| Compound | Case | Functional | Remark | Ge 2p ΔBE due to the defect (initial state, single atom, r = 0.0 Å from the defect centre) [eV] | Average initial-state O 1s BE shift due to the defect for the 2 atoms in the lower-valued of 2 groups 1.7 Å from its center [eV] | Initial-state O 1s core-level shift (CLS) in binding energy due to the defect for a single atom at 1.7 Å from its centre (higher in value of 2 inequivalent sites there) [eV] | O 1s ΔBE due to the defect (initial state, single atom, r = 1.9 Å from the defect centre) [eV] | O 1s ΔBE due to the defect (initial state, single atom, r = 3.1 Å from the defect centre) [eV] | Defect-induced Ge 2p XPS binding energy shift in the initial-state approximation for the one atom of the lower-valued of 2 types located 3.2 Å from the center of the defect [eV] |
|---|---|---|---|---|---|---|---|---|---|
| GeO2/Ge(001) interface | Ge dangling bond (backed by three O) (charge +1; 4.4 Å into the amorphous GeO2 from the interface; nearest its centre are Ge at 0.0 Å, O at 1.7 Å and O at 1.7 Å) in a stack | PBEsol on HSE06 geometries | atoms' shifts narrowly missed their lab check; one small model of the interface; atoms move off their sites | 1.68 | 1.02 | 1.08 | 2.45 | 0.86 | 0.64 |